{"compound": "PmAg₂Cd", "space_group": "Fm3̄m", "system": "(110) surface plane", "method": "the study of adsorption in the RPA (on RPBE's orbitals and structures)", "RPA energy of atop CO relative to its most stable non-atop site [eV]": 0.35}
{"compound": "B2 RhGa", "space_group": "Pm3̄m", "system": "(110) surface plane", "method": "the study of adsorption in the RPA (on RPBE's orbitals and structures)", "RPA energy of atop CO relative to its most stable non-atop site [eV]": -0.47}
{"compound": "Ni₆Zn₅Al", "space_group": "C2/m", "system": "(001) surface plane, sites: 2", "method": "the study of adsorption in the RPA (on RPBE's orbitals and structures)", "RPA energy of atop CO relative to its most stable non-atop site [eV]": -0.06}
{"compound": "ErIr₃B₂", "space_group": "P6/mmm", "system": "(112̄1) surface plane", "method": "the study of adsorption in the RPA (on RPBE's orbitals and structures)", "RPA energy of atop CO relative to its most stable non-atop site [eV]": 0.17}
{"compound": "NiCd", "space_group": "P4/mmm", "system": "(101) surface plane, sites: 2", "method": "the study of adsorption in the RPA (on RPBE's orbitals and structures)", "RPA energy of atop CO relative to its most stable non-atop site [eV]": 0.02}
{"compound": "Zr₂Co₃Ga", "space_group": "P6₃/mmc", "system": "(0001) surface plane", "method": "the study of adsorption in the RPA (on RPBE's orbitals and structures)", "RPA energy of atop CO relative to its most stable non-atop site [eV]": 0.27}
{"compound": "Ho₂Pd₂Pb", "space_group": "Cmmm", "system": "(010) surface plane", "method": "the study of adsorption in the RPA (on RPBE's orbitals and structures)", "RPA energy of atop CO relative to its most stable non-atop site [eV]": 0.36}
{"compound": "CsCl-type TiOs", "system": "(110) surface plane", "method": "the study of adsorption in the RPA (on RPBE's orbitals and structures)", "RPA energy of atop CO relative to its most stable non-atop site [eV]": -0.55}